B3LYP gives α-quartz-type gallium orthoarsenate a theoretical minimum direct band gap of 5.56 eV.
HSE06 gives Rb2CuVS4 (Fddd) (on the r2SCAN+rVV10 structure) a theoretical minimum direct band gap of 2.59 eV.